compound	symmetry	system	theory	remark	result
gas-phase reaction MoCl6 + H2O → MoCl5(OH) + HCl	-	-	r2SCAN-D4//PBE0-D3(BJ)	not checked against measurements	reaction enthalpy at 298 K -2.3 kJ/mol
β-ZrF₄ (100) facet	-	reaction ZrH2* + 2 F* → Zr vacancy + ZrH2F2(g) at a top Zr atom (originally bonded to 6 F), periodic surface cell, 1.54 nm² in area	rev-vdW-DF2//r2SCAN+rVV10	not checked against measurements	desorption energy of the etch product 2.80 eV
ZrO₂:La,Gd (antipolar Pbca, La = 3.12% of cations, Gd = 3.12% of cations, compensating V_O = 1.56% of O sites)	-	fully relaxed Zr₃₀LaGdO₆₃ supercell, one special quasi-random structure	r2SCAN+rVV10	-	volume per cation site 34.16 Å³
zinc-blende BP	F-43m	interstitial Ru	r2SCAN with HSE06 band edges	a lower state may be missing	lowest stable charge -1 e